DFT results

crystal	space group	case	theory	remark	result
ordered In0.4Al0.6P0.4As0.6	Cm	-	LAK	-	calculated largest Eg near the Fermi energy 1.412 eV; calculated occupied-unoccupied gap 1.412 eV
ZnSnSi2O7	C2/c	neutral Sn interstitial, 44-atom cell, from the pure elements	HSE06	doubtful: it includes the strain energy of another functional's geometry	ΔEf 5.1 eV
La3TiPd12	P4/mmm	hafnium substitutional on lanthanum (site 1 of 2), 1 out of 6	PBEsol	-	density of states within about 0.4 eV of the Fermi energy 0.270 states/eV per atom
Sn2GeSeTe2	P3m1	neutral tin on the tellurium site (site 3 of 4), 48-atom host supercell, chemical potentials taken from the elemental phases	HSE06	doubtful: it includes the strain energy of another functional's geometry	ΔEf 1.9 eV